tetragonal CaRh2GaP [I4mm] | r2SCAN | Rh–P nearest-neighbor distance: 2.32 Å | Rh–Ga nearest-neighbor distance: 2.48 Å | Ca–Ga nearest-neighbor distance: 3.14 Å
monoclinic C11H8BrN3O3 [P21] | r2SCAN+rVV10 | C–Br nearest-neighbor distance: 1.89 Å
monoclinic Li11GeAs5 [Cm] | r2SCAN | Ge–As nearest-neighbor distance: 2.42 Å | Li–As nearest-neighbor distance: 2.47 Å | closest Li–Li contact distance: 2.59 Å
triclinic C14H12ClNO2S [P-1] | r2SCAN+rVV10 | C–S nearest-neighbor distance: 1.77 Å